- Be2HfCo in Fm-3m: r2SCAN+rVV10 (remark: doubtful: it includes the strain energy of another functional's geometry) E_form -0.12 eV per atom
- RuNi7 in Im-3m: GGA-PBEsol E_form 0.19 eV per atom
- BaB2C6 in Amm2: r²SCAN (remark: doubtful: it includes the strain energy of another functional's geometry) E_form -0.28 eV per atom
- Sn2CuAg in P4mm: rev-vdW-DF2 E_form 0.07 eV per atom
- SnAgTeSe in R3m: PET-OMat-S (machine-learned potential) E_form -0.22 eV per atom
- GeBi2Sb2Te7 in P3m1: BLYP (remark: doubtful: it includes the strain energy of another functional's geometry) E_form -0.08 eV per atom
- SnCdSTe in R3m: DFT-LDA E_form -0.38 eV per atom
- Co2Pt3Si10 in I4/mmm: r2SCAN+rVV10 E_form -0.43 eV per atom